{"formula": "NbNi2In", "sg": "Fm-3m", "xc": "SOGGA", "heat of formation [eV per atom]": -0.23}
{"formula": "tetragonal AcN4PZn2", "sg": "I-42m, No. 121", "xc": "PET-MAD-S 1.6+D3(BJ) (machine-learned potential)", "heat of formation [eV per atom]": -0.88}
{"formula": "monoclinic CHgP2", "sg": "P21/c, No. 14", "xc": "PET-OMat-S (machine-learned potential)", "remark": "doubtful: it includes the strain energy of another functional's geometry", "heat of formation [eV per atom]": 0.61}
{"formula": "tetragonal AgAl5Ti", "sg": "P4/mmm, No. 123", "xc": "MS2", "remark": "doubtful: it includes the strain energy of another functional's geometry", "heat of formation [eV per atom]": -0.12}
{"formula": "orthorhombic GaNi4Ti", "sg": "Cmmm, No. 65", "xc": "r2SCAN", "heat of formation [eV per atom]": -0.27}
{"formula": "cubic InMgPt", "sg": "F-43m, No. 216", "xc": "PBEsol", "heat of formation [eV per atom]": -0.57}
{"formula": "trigonal HfMo4Ta", "sg": "P-3m1, No. 164", "xc": "rSCAN", "remark": "doubtful: it includes the strain energy of another functional's geometry", "heat of formation [eV per atom]": -0.04}
{"formula": "trigonal Be3Cd3S5Se", "sg": "P3m1, No. 156", "xc": "PBEsol", "heat of formation [eV per atom]": -0.70}
{"formula": "rhombohedral AlHf2N", "sg": "R-3m, No. 166", "xc": "LDA", "remark": "doubtful: it includes the strain energy of another functional's geometry", "heat of formation [eV per atom]": -1.36}
{"formula": "rhombohedral In7P5Sb2", "sg": "R3m, No. 160", "xc": "r2SCAN", "heat of formation [eV per atom]": -0.29}
{"formula": "Al5P2SbAs2", "sg": "C2", "xc": "LDA", "remark": "doubtful: it includes the strain energy of another functional's geometry", "heat of formation [eV per atom]": -0.44}
{"formula": "tetragonal AgInS2", "xc": "SevenNet-l3i5 (machine-learned potential)", "heat of formation [eV per atom]": -0.44}
{"formula": "Hf4AgSnN2", "sg": "P-6m2", "xc": "r2SCAN", "heat of formation [eV per atom]": -1.02}
{"formula": "rhombohedral F6KRh", "sg": "R-3, No. 148", "xc": "SevenNet-0 (machine-learned potential)", "heat of formation [eV per atom]": -1.82}
{"formula": "hexagonal N6TiZr5", "sg": "P-6m2, No. 187", "xc": "PBEsol", "heat of formation [eV per atom]": -1.84}
{"formula": "HgGa4Bi4Te", "sg": "R3m", "xc": "PBEsol", "heat of formation [eV per atom]": 0.01}